First-principles data

[RPA@r2SCAN] ScSi2 (space group I41/amd): heat of formation = -0.30 eV/atom
[PET-OMat-S (machine-learned potential)] tetragonal SbZr₃ (space group I4̄): heat of formation = -0.49 eV/atom
[r2SCAN+D4] tetragonal FHg (space group I4/mmm) (remark: doubtful: it includes the strain energy of another functional's geometry): heat of formation = -1.36 eV/atom [experiment: formation enthalpy -485 kJ/mol for Hg2F2, or -1.26 eV/atom (298 K)]
[DFT-r2SCAN] Hf4Ag3Au5 (space group I4mm): heat of formation = -0.32 eV/atom
[DFT (LDA)] Si2GeO6 (space group C222) (remark: doubtful: it includes the strain energy of another functional's geometry): heat of formation = -2.60 eV/atom
[r2SCAN+D3(BJ)-ATM] monoclinic Ge₅SnV₃ (space group C2) (remark: doubtful: it includes the strain energy of another functional's geometry): heat of formation = -0.07 eV/atom
[PET-MAD-S 1.6 (machine-learned potential)] TaMoCN (space group P3m1), P3m1 order with 6% unlike pairs: heat of formation = -0.55 eV/atom
[PET-OMAD-S (machine-learned potential)] monoclinic HgIn₂Te₂ (space group P2₁/m): heat of formation = -0.19 eV/atom
[DFT-PBEsol] cubic CoMgMn₂ (space group F4̄3m) (remark: doubtful): heat of formation = 0.23 eV/atom
[mBEEF] Cs2SrSnGeS4 (space group Cm) (remark: doubtful: it includes the strain energy of another functional's geometry): heat of formation = -1.20 eV/atom
[SevenNet-0 (machine-learned potential)] tetragonal Al₃Ca₂MgNi₄ (space group P4̄m2): heat of formation = -0.37 eV/atom
[RPA@PBEsol] cubic CuV (space group Pm3̄m) (remark: doubtful: it includes the strain energy of another functional's geometry): heat of formation = 0.23 eV/atom